Simulation summary

PbCdO2 in P4mm by rev-vdW-DF2 (remark: doubtful) -> mean electron effective mass 0.69 m_e
BiSbSeTe2, sheet by r2SCAN+D3(BJ) -> mean electron effective mass 0.11 m_e
Y2O3 in R-3c, ε_biax = +1.5% in the (0001) plane by DFT (PBEsol) -> mean electron effective mass 0.48 m_e
Al3InO6 in Cm by LAK -> mean electron effective mass 0.38 m_e
TiSiO4 in F-43m by DFT (PBEsol) -> mean electron effective mass 3.62 m_e
SnSrO2 in P4mm by rev-vdW-DF2 -> mean electron effective mass 0.39 m_e
monoclinic HfO2, +1.5% equibiaxial strain in (001), other strain components zero by DFT (PBE) -> mean electron effective mass 1.36 m_e
MoW3Te8 in P-6m2, +2.4% [11-20] uniaxial strain by r2SCAN+rVV10 (remark: doubtful) -> mean electron effective mass 0.50 m_e
AlGaNP in P3m1 by LAK (remark: doubtful: the gap is so narrow that the bands may be inverted) -> mean electron effective mass 0.22 m_e
MoWS2Se2 in P3m1, ε_biax = -2.4% in the (0001) plane by optB88-vdW (remark: doubtful: the gap is so narrow that the bands may be inverted) -> mean electron effective mass 0.72 m_e
ZrTiO4 in I-4m2 by DFT-LDA -> mean electron effective mass 0.69 m_e
aragonite-type PbCO3, +2% equibiaxial strain in (001), other strain components zero by r2SCAN+rVV10 -> mean electron effective mass 0.63 m_e
CuH2AsO4 in Pna2_1, -1% [010] uniaxial strain by DFT (PBE) (remark: doubtful: the gap is so narrow that the bands may be inverted) -> mean electron effective mass 0.53 m_e
scheelite-type NaO4I in I41/a, -3% biaxial strain in the (001) plane by GLLB-SC -> mean electron effective mass 0.74 m_e
ScNaCs2F6 in Fm-3m by r2SCAN meta-GGA (remark: doubtful) -> mean electron effective mass 7.44 m_e
CsGeCl3 in Pm-3m, lattice parameters set to CsGeBr3 values by r2SCAN meta-GGA -> mean electron effective mass 0.25 m_e
ZnMgO2 in P3m1, -0.75% [11-20] uniaxial strain by DFT (PBE) -> mean electron effective mass 0.27 m_e
KSrZrNbO6 in P4/nmm, +2.25% biaxial strain in the (001) plane, other dimensions held by r2SCAN meta-GGA (remark: doubtful) -> mean electron effective mass 0.48 m_e
WTiO5 in Pmn2_1 by DFT (PBE) -> mean electron effective mass 0.73 m_e
15R-ZnS in R3m by DFT (PBEsol) -> mean electron effective mass 0.17 m_e; vs measured: ZnS (hexagonal (C6v)): electron mass = 0.28 m_e (single crystal)
AgLuSe2 in P2_12_12_1 by r2SCAN meta-GGA -> mean electron effective mass 0.69 m_e
SnSi3C4 in Cm by DFT (PBE) -> mean electron effective mass 0.37 m_e
Al2GaInO6 in Cm, ε_biax = +1.5% in the (010) plane by DFT-LDA -> mean electron effective mass 0.29 m_e
SnTiCa2O6 in P4mm, lattice parameters set to Pb2TiSnO6 values by DFT (PBEsol) (remark: doubtful) -> mean electron effective mass 0.71 m_e
AlInGa2S6 in R3 by PBE+D3 -> mean electron effective mass 0.10 m_e
In2ZnSiO6 in I4/m by DFT-LDA -> mean electron effective mass 0.30 m_e
Ga8Se5S3 in P3m1 by PBE+D3(BJ) -> mean electron effective mass 0.15 m_e
YAlGa2N4 in I-4, +1.6% uniaxial strain along [001] by DFT (PBEsol) -> mean electron effective mass 0.26 m_e
MgGaScO4 in R3m by WC -> mean electron effective mass 0.41 m_e
LiPO2 in R-3m by DFT (PBE) (remark: doubtful) -> mean electron effective mass 0.46 m_e
GaCu2ScO4 in P312 by DFT (PBEsol) -> mean electron effective mass 0.60 m_e
Al2InP3 in P3m1 by DFT (PBEsol) -> mean electron effective mass 0.43 m_e